First-principles data

We ran r2SCAN+rVV10 on AgHBrF (Cmc21) and found that its bulk elastic modulus is 16 GPa.
When Hf$_{2}$O$_{2}$SeS (P2$_{1}$) is calculated with DFT-r2SCAN, the formation enthalpy is -2.71 eV/atom.